Simulation summary

At the r2SCAN on a learned potential's paths level, V_O migration in GaAlO3 in R32 (ion charge: -2, path: the easiest that leads in all three directions) shows an energy barrier for 3D migration of 1.60 eV. At the HSE06 level, a defect pair of the O interstitial and substitutional N on the C site in 4H-silicon carbide shows a complex binding energy (Fermi level at the valence band maximum, positive means attraction) of 0.01 eV, a complex binding energy (Fermi level in the middle of the gap, positive means attraction) of 0.38 eV, a complex binding energy (Fermi level at the conduction band minimum, positive means attraction) of 1.58 eV and a complex binding energy (neutral defects, positive means attraction) of 0.82 eV. At the r2SCAN+rVV10 with HSE06 band edges level, substitutional N on the O site in dilithium naphthalenedicarboxylate in P21/c (site 4e at 0.08 0.04 0.69) shows a ZPL (h⁺ capture at q = -1) of 2.68 eV, an E_rel (h⁺ capture at q = -1) of 0.61 eV, an average vibrational quantum for hole capture by a center of charge -1 of 103 meV, a Huang–Rhys factor S (lower bound, hole capture, q = -1) of 5.9, a classical barrier ΔE_b for non-radiative hole capture in the -1 charge state of 1.77 eV and an emission peak energy for radiative hole capture in charge state -1 of 2.07 eV. At the r2SCAN+rVV10 level, a random substitutional alloy of Mo0.65Mn0.35Te2 in P63/mmc shows an enthalpy of mixing of 72.1 meV/atom, an Ω (regular solution model) of 0.950 eV per shared site, a crystallographic density D_x of 7.14 g cm⁻³ and a departure of the cell volume from Vegard's law (positive if larger) of -1.2 %. At the HSE06 level, the (101) surface of YCuS2 in Pnma (ending in S over Cu, from the bulk band edges) shows an E_vac − E_VBM of 6.14 eV. At the r2SCAN+rVV10 level, the (0001) surface plane of NaZr2AsTe2 in R-3m (terminated by half a plane of Na over Te) shows a surface energy σ of 0.63 J m-2. According to r2SCAN+rVV10, a neutral vacancy on the Cd sublattice in ordered Hg0.5Cd0.5Se in Pmn21 (Cd-rich) has a defect formation energy without geometry optimisation of 3.70 eV and a ΔM_tot of 0.0 Bohr magnetons. At the r2SCAN with HSE06 band edges level, a Rh-on-Zn antisite defect in ZnRhF5 in C2/c (remark: further charges may be stable) shows a number of unpaired electrons in the +1 charge state of 0.00 and a number of unpaired electrons in the 0 charge state of 1. According to r2SCAN+rVV10 with HSE06 band edges, a vacancy on the F sublattice in C7H10Al3FNO12P3 in P-1 (in equilibrium with the phases into which the crystal would decompose) (remark: further charges may be stable) has a formation energy with the Fermi level at midgap of -0.20 eV. At the r2SCAN on a learned potential's paths level, Ca hopping between interstitial positions in lanthanum calcium borate in C2 (ion charge: 2, path: the easiest) shows an activation energy for migration of 1.95 eV. At the r²SCAN level, the (001) surface plane of Ba7Ge6 in Pnma (terminated by 2 Ba (out of 6 Ba) over 4 Ba (out of 6 Ba), Ge, Ge and BaGe4) shows an isotropic surface stress f (tensile positive) of 0.6 N/m. At the r2SCAN with HSE06 band edges level, a vacancy on the O sublattice in BaZn2(PO4)2 in P21/c (site 4e at 0.44 0.65 0.62, in the growth that favours it most) (remark: further charges may be stable) shows a formation energy with the Fermi level at midgap of 1.20 eV. At the r2SCAN+rVV10 with HSE06 band edges level, substitutional Sn on the Bi site in BiInS3 in Pnma (in the growth that favours it most) (remark: further charges may be stable) shows a formation energy with the Fermi level at midgap of 0.61 eV. At the r2SCAN with HSE06 band edges level, substitutional S on the O site in baddeleyite-type hafnium oxide (site 4e at 0.43 0.17 0.66) (remark: further charges may be stable) shows a 300 K emission peak width (FWHM) for capture of a CBM electron by the +2 charge state of 0.90 eV. According to r²SCAN, the (0001) surface of Co3InSnS2 in R-3m (ending in half a plane of In over S) has a shift of the outer In atoms toward the vacuum, relative to the slab midplane of -0.11 Å. According to r2SCAN+rVV10 with HSE06 band edges, the H interstitial in CdInAsS in R3m (in the growth that favours it most) has a formation energy with the Fermi level at midgap of 1.34 eV.